| Formula | Space group | System | Theory | Remark | Result |
|---|---|---|---|---|---|
| OH-terminated amorphous SiO₂ (4.1 OH nm⁻²) | - | reaction C3H9OSi* + H* → C3H10OSi at a full inhibitor layer of (diethylamino)trimethylsilane (bound by SiMe3(NEt2) + H* → SiC3H9* + C4H11N; 2.8 per nm²), surface cell area 1.45 nm² | transition-state theory on optB88-vdW//r2SCAN+rVV10 | r2SCAN+rVV10 missed its lab check on layers' densities and losses; one patch of a glass that a learned potential made; the slab has a lower form; with estimated vibrations | kB T² d ln k_des/dT for the gaseous product at 250 °C 0.73 eV; log10 of the desorption rate constant of the gaseous product in s⁻¹ at 250 °C 10.4 |
| β-Si3N4(0001) with 6.0 NH2 and 6.0 NH per nm² | - | reaction N-H* + WF6 → N-WF5* + HF (first ligand exchange), 1.50 nm² cell | transition-state theory on ωB97M-V//r2SCAN+rVV10 | r2SCAN+rVV10 missed its lab check on barriers; other bonds change too | log10 k (s⁻¹) for barrier crossing from the adsorbed state, 300 °C 4.4; log10 k (s⁻¹) for barrier crossing from the adsorbed state, 400 °C 5.7 |
| LuSi | Cmcm | Si vacancy | RPBE | the same calculation in r2SCAN missed its lab check on diffusion in compounds | migration energy Em (∥ c) 0.77 eV; c-axis diffusion activation energy Q, E_f + Em, stoichiometric composition at 300 °C 2.62 eV |
| amorphous InGaZnO4 (cooled at 3 K/ps) | - | O atom (of a hydroxyl; neighbours Zn at 1.97 Å (which has 4 O), Zn at 1.99 Å (5 O); H at 0.972 Å; 0.97 Å from the defect) at interstitial H (charge +1; as a hydroxyl; nearest metals Zn at 2.4 Å, Zn at 2.5 Å, In at 2.7 Å, Ga at 2.7 Å and Zn at 2.8 Å) | r2SCAN ΔSCF | a learned potential made the glass; includes a lasting rearrangement of the glass; without the cell's charged background, about 0.2 eV higher per unit of positive charge | O 1s binding energy relative to the average for oxygen in the defect-free film 1.32 eV |
| Si–Si cleavage step in silicon wet etching by aqueous OH⁻ with N(CH₃)₄⁺ (cluster model Si(SiH₃)₂(OH)-SiH₃) | - | associative mechanism, 3 additional explicit waters, preformed etchant complex at 1 mol/L | ωB97M-V/SMD//B3LYP-D4 | this method missed its lab check | product complex (PC) electronic energy relative to infinitely separated reactants -161.2 kJ mol⁻¹ |
| decomposition of surface-bound SiH₂Cl to SiHCl* and H* on Ru/Si-terminated CsCl-type RuSi (110) | - | - | RPBE//rev-vdW-DF2 | - | forward activation barrier from the adsorbed reactant 0.58 eV |
| Si₃N₄/Al₀.₂₅Ga₀.₇₅N stack with interfaces on the polar Al₀.₂₅Ga₀.₇₅N faces | - | Al atom (bonded to 3 N at 1.84 Å; 0.0 Å from the defect's centre; 1.2 Å into the Al0.25Ga0.75N from the interface at the metal face (0001) of Al0.25Ga0.75N) at an Al dangling bond (backed by three N) (charge +1; 1.2 Å into the Al0.25Ga0.75N from the interface at the metal face (0001) of Al0.25Ga0.75N) in a stack | PBEsol ΔSCF on HSE06 geometries | atoms' shifts narrowly missed their lab check; one small model of the interface; the frozen core made Al's shifts 12% off in test molecules | Al 2p binding energy shift referenced to the average in the interior of defect-free Al₀.₂₅Ga₀.₇₅N 1.18 eV; Al 2p initial-state shift with respect to the average binding energy in the interior of the Al₀.₂₅Ga₀.₇₅N without the defect 1.21 eV; ΔEB(Al 2p), final-state component, referred to the average line inside the Al₀.₂₅Ga₀.₇₅N in the defect-free structure -0.03 eV |
| gas-phase reaction HfF(NH₂)⁻ → HfF + NH₂⁻ | - | - | ωB97M-V//ωB97X-D3(BJ) | not checked against measurements | E_diss at 0 K 4.05 eV |
| indium gallium oxide (amorphous, 1 In per 1 Ga) | - | In atom (neighbours O at 2.07, 2.14, 2.19, 2.23, 2.25 and 2.51 Å; nearest metal Ga at 2.98 Å; 4.07 Å from the defect) at an O vacancy (charge +1; the missing O was bonded to 1 In and 2 Ga; nearest metals Ga at 1.7 Å, Ga at 2.0 Å, In at 2.3 Å, In at 3.5 Å and In at 3.5 Å) | HSE06 on r2SCAN geometries | not checked against measurements; a learned potential made the glass; this method's Ga and In couplings were 30 to 70% too small in two measured radicals; the isotropic part lacks core polarization; this form is never the stable one in HSE06 | ¹¹⁵In Fermi contact hyperfine coupling 103 MHz; ¹¹⁵In HFCC (smallest-magnitude principal component) 99.0 MHz; ¹¹⁵In HFCC (intermediate-magnitude principal component) 99.0 MHz; ¹¹⁵In A-tensor principal value (largest by absolute value) 109 MHz |
| the reaction BN* → B* + N* on Si-terminated tetragonal WSi2(112) | - | - | RPBE//rev-vdW-DF2 | not checked against measurements; the surface itself rearranges; an adsorbed atom has sunk below the surface | reaction energy relative to isolated adsorbed species, without coadsorbate interactions 0.02 eV |
| diffusion of the Si self-interstitial along the coincidence interface of tetragonal MoSi2(110) with two sheets of graphene | - | matched at 4:13 surface cells, rotated by 13.9°, graphene strained by 2.1% and 1.8% | r2SCAN+rVV10 | the same calculation in r2SCAN missed its lab check; an idealized interface | Em along [-111] 1.05 eV; migration energy in the plane, orthogonal to [-111] 1.05 eV; minimum migration barrier over directions, relative to the bulk value 0.62 eV; migration barrier in the easiest direction minus the bulk's, plus the segregation energy -4.14 eV |
| Au on W's site in free-standing monolayer 2H-WSe2 | - | - | HSE06 hybrid DFT | such sites, shapes and spins missed their lab check | Bader net charge on gold in charge state -1 0.04 e; μ_spin, net, at charge -2 1 Bohr magnetons; nearest-neighbour Au–Se distance in charge state -2 2.45 Å; Bader net charge on gold in charge state -2 0.05 e |
| Zr-doped CaTiO₃ perovskite (2 Zr replacing Ti per 8 f.u.) | - | single quasirandom supercell with P21 symmetry at zero stress | r2SCAN+rVV10 | not checked against measurements; functionals give different space groups | relative contribution of O orbitals to the VB edge 0.95; normalized projection of the CBM onto Ti atoms 0.93 |
| Si | Fd-3m | ordered alloy with Ge on 1 of 2 Si sites, neutral SiGe cell of symmetry F-43m, in tension along [111], other stresses relaxed | r2SCAN meta-GGA | on a k-mesh that may miss the band edges | computed band gap at 0% tensile strain (highest occupied to lowest unoccupied level, zero if the solute adds carriers) 0.78 eV; computed band gap at 1% tensile strain (highest occupied to lowest unoccupied level, zero if the solute adds carriers) 0.75 eV; computed band gap at 2.5% tensile strain (highest occupied to lowest unoccupied level, zero if the solute adds carriers) 0.70 eV; computed band gap at 5% tensile strain (highest occupied to lowest unoccupied level, zero if the solute adds carriers) 0.59 eV; computed band gap at 7.5% tensile strain (highest occupied to lowest unoccupied level, zero if the solute adds carriers) 0.46 eV; computed band gap at 10% tensile strain (highest occupied to lowest unoccupied level, zero if the solute adds carriers) 0.15 eV |
| amorphous In-Ga-Zn oxide (In:Ga:Zn = 10:1:1) | - | O atom (bonded to 4 In; 2.47 Å from the defect) at an O vacancy (charge +2; the missing O was bonded to 3 In and 1 Zn; nearest metals In at 2.5 Å, In at 2.5 Å, In at 2.6 Å, Zn at 2.7 Å and In at 3.3 Å) | r2SCAN meta-GGA | such values missed their lab check; a learned potential made the glass | C_Q(¹⁷O) 2.76 MHz; EFG asymmetry parameter η 0.69 |
| lone silver adatom on suspended monolayer graphene with a subnanometre one-ring pore (six C atoms removed) whose 6 edge atoms are each capped by one fluorine atom | - | - | r2SCAN+rVV10 | this method missed its lab check | E_ads at the most favorable site, referenced to the isolated atom, positive for binding 0.27 eV; transition-state energy for penetration relative to the free atom 1.61 eV; energy relative to bulk Ag at its deepest site 2.89 eV; ETS for penetration vs. bulk Ag 4.77 eV; energy relative to an adatom on the pristine sheet at its deepest site 0.01 eV; energy difference between the penetration transition state and an adatom on the pristine sheet, positive if the transition state is higher 1.88 eV |